r2SCAN run on chlorine at a Σ = 17 (410)[001] symmetrical tilt boundary in an fcc copper bicrystal, most stable site, one solute atom per 0.79 nm² finished: d_min(Cl-Cu) at the Cl solute = 2.24 Å, Cl solute charge from Bader analysis = -0.61 e, V_Voronoi of the Cl solute = 14.4 Å³
r2SCAN run on Cl segregant at the N-terminated Cu(111)/WC-type TaN(0001) coincidence interface, most stable site, one solute atom per 0.66 nm², matched at 4:3 surface cells, rotated by 30°, TaN strained by -0.6% and -0.6% (remark: an idealized interface, with no sites tried inside the TaN) finished: d_min(Cl-Cu) at the Cl solute = 2.25 Å, d_min(Cl-N) at the Cl solute = 2.71 Å, Cl solute charge from Bader analysis = -0.57 e, V_Voronoi of the Cl solute = 12.1 Å³
r2SCAN run on Cl at the coincidence interface of Cu(001) with TiN(001), most stable site, one solute atom per 0.83 nm², matched at 13:9 surface cells, rotated by 33.7°, TiN strained by 1.5% and 1.5% (remark: an idealized interface, with no sites tried inside the TiN) finished: d_min(Cl-Cu) at the Cl solute = 2.43 Å, d_min(Cl-Ti) at the Cl solute = 2.51 Å, d_min(Cl-N) at the Cl solute = 2.91 Å, Cl solute charge from Bader analysis = -0.67 e, V_Voronoi of the Cl solute = 15.1 Å³